First-principles data

Formula, Case, Functional, Remark, Shortest bond length Ni-Si [Å], Longest bond length Ni-Si [Å], Bond length Ni-Si (to the adsorbate) [Å]
"bare NiSi(010), in the setting Pnma, whose b is the shortest axis", "surface Ni atom (bonded to 4 Si, and to Si of the adsorbate; level with the adsorbate-free surface's top heavy atom) beside reacted Si2Cl6 (split into Cl4Si2 (on Ni and Si) and 2 × Cl (on Si)), coverage 0.89 per nm²", r2SCAN+rVV10, "the thin slab distorts; the surface is metastable, as it has a lower form; other products may be lower", 2.22, 2.29, 2.20